Computed values

Q: What does r²SCAN give for NbFePt3 (space group No. 15)?
A: The plasma energy ħω_p is 3.76 eV, the r.m.s. Fermi speed is 3.81 ×10⁵ m/s, the interconnect figure of merit ρλ is 15.0 ×10⁻¹⁶ Ω m², the minimum plasma frequency is 2.80 eV, the plasma frequency along the direction where it is highest is 4.31 eV and the ρλ along the most favorable axis is 12.6 ×10⁻¹⁶ Ω m².